Simulation summary

Formula; Space group; Method; ΔE_mix vs. P63mc GaP and P63mc GaSb [meV per atom]
ordered GaSb0.25P0.75; P63mc; PBEsol; 39.25
Ga8Sb7P; P3m1; r2SCAN; 24.86